When Mo4Pd3Pt5 (C2) is calculated with r2SCAN, the mean distance from Pt to its 12 nearest neighbours is 2.772 Å and the mean distance from Pd to its 12 nearest neighbours is 2.775 Å.
When orthorhombic Re3PtFe4 (Fmm2) is calculated with PBEsol, the mean distance from Pt to its 12 nearest neighbours is 2.593 Å.
When monoclinic Fe6Co2PdPtNi2 (Cm) is calculated with PBEsol, the mean distance from Pt to its 12 nearest neighbours is 2.570 Å and the mean distance from Pd to its 12 nearest neighbours is 2.569 Å.
When monoclinic Nb4Pd9Pt3 (Cm) is calculated with r2SCAN, the mean distance from Pt to its 12 nearest neighbours is 2.794 Å and the mean distance from Pd to its 12 nearest neighbours is 2.793 Å.